DFT results

* Bi$_4$Cd$_3$K$_2$Mg (No. 115): r2SCAN density 6.52 g/cm³, energy above competing phases 16 meV/atom, cohesive energy 1.89 eV/atom, states at Fermi level 0.44 per eV per atom
* maricite-type AgMnO$_4$V: r2SCAN+U density 5.26 g/cm³, energy above competing phases 11 meV/atom
* Cl$_6$HgSi$_2$ (No. 148): r2SCAN+D4 density 3.18 g/cm³, energy above competing phases 63 meV/atom
* AuMn$_2$ (No. 180): PBE density 11.08 g/cm³, energy above competing phases 122 meV/atom, cohesive energy 3.55 eV/atom, states at Fermi level 0.89 per eV per atom
* Cs$_2$I$_3$Li (No. 63): r2SCAN+rVV10 density 4.16 g/cm³, energy above competing phases 1 meV/atom, cohesive energy 2.91 eV/atom
* Ba$_2$BiLaO$_6$ (No. 225): r2SCAN density 6.90 g/cm³, energy above competing phases 29 meV/atom, cohesive energy 5.30 eV/atom
* Al$_2$Tm$_3$ (No. 136): r2SCAN density 7.61 g/cm³, energy above competing phases 15 meV/atom, states at Fermi level 0.63 per eV per atom
* V3PdC (Pm-3m): r2SCAN density 7.19 g/cm³, energy above competing phases 101 meV/atom, cohesive energy 5.48 eV/atom, states at Fermi level 0.57 per eV per atom